Simulation summary

r2SCAN+rVV10 predicts that Hg3TeSe2 (space group Cc) has a density of 7.97 g/cc, an energy relative to the most stable decomposition products of 21 meV/atom, a cohesive energy of 1.89 eV atom⁻¹ and an electronic density of states at the Fermi level N(E$_F$) of 0.01 per eV per atom. r2SCAN+U gives Cu2MoO5 (space group C2/m) a density of 4.69 g/cc and an energy relative to the most stable decomposition products of 28 meV/atom. DFT-r2SCAN predicts that MgTa$_2$N$_3$ (space group P6$_3$/mcm) has a volume per atom of 10.2 Å^3/atom. DFT-r2SCAN gives Y$_6$Al$_3$O (space group Cmc2$_1$) a volume per atom of 25.6 Å^3/atom.